When Pd4Ni [I4/mmm] is calculated with SevenNet-0 (machine-learned potential), the E_f is 0.0 eV/atom.

When CuMgBa [No. 129] is calculated with vdW-DF-C09 (remark: doubtful: it includes the strain energy of another functional's geometry), the E_f is 0.0 eV/atom.

We ran GGA-PBEsol on a (112̄0)-oriented Ga₂In₃As₂Sb₃ surface [No. 160] (6.6 Å thick film) and found that its specific surface energy is 0.5 J m-2.

We ran r²SCAN on a neutral Rh vacancy in CaMg2Rh [Pnma] (32-atom cell) and found that its density of states N(E) averaged over approximately EF ± 0.4 eV is 0.490 states/eV per atom.